Simulation summary

Within B3LYP-D4/C-PCM, the third transition state in the aqueous cleavage of the Si-O bond of SiF-O at a corner of the cage Si4O6, whose other corners bear H (a cluster model of SiO2) by water (helped by H3PO4) (3 further explicit waters, etchant at 1 mol/L, associative path; at this point: Si-O breaks and H transfer) is found to have a r(Si–O_leaving) of 2.038 angstrom and a magnitude of the imaginary vibrational frequency of 530 1/cm.
Within B3LYP-D4/C-PCM, the first TS of acid hydrolysis of the Si–O bond of Si(OSiH₃)(OH)₂–OSiH₃ (SiO₂ cluster model) with H₃O⁺ in aqueous solution (4 further explicit waters, etchant at 1 mol/L, associative path; at this point: Si-O forms) is found to have a r(Si–O_leaving) of 1.652 angstrom, a magnitude of the imaginary vibrational frequency of 86 1/cm, a Si···O distance for the bond being formed of 2.229 angstrom and an entering group–reaction centre–leaving group angle of 80 degrees.
the first transition state in the aqueous cleavage of the Si-O bond of SiF3-OTi(OH)3 (a cluster model of a silicate of Ti) by HF (3 further explicit waters, etchant at 1 mol/L, associative path; at this point: Si-F forms) was studied in B3LYP-D4/C-PCM, where its r(Si–O_leaving) equals 1.576 angstrom, its magnitude of the imaginary vibrational frequency equals 83 1/cm, its Si···F distance for the bond being formed equals 2.599 angstrom and its entering group–reaction centre–leaving group angle equals 80 degrees.
Within B3LYP-D4/C-PCM, the first transition state in the aqueous cleavage of the Si-O bond of SiF3-OGa(OH)2(H2O) (a cluster model of a silicate of Ga) by acid hydrolysis with H3O⁺ (3 further explicit waters, etchant at 1 mol/L, associative path; at this point: Si-O forms) is found to have a r(Si–O_leaving) of 1.572 angstrom, a magnitude of the imaginary vibrational frequency of 52 1/cm, a Si···O distance for the bond being formed of 2.526 angstrom and an entering group–reaction centre–leaving group angle of 82 degrees.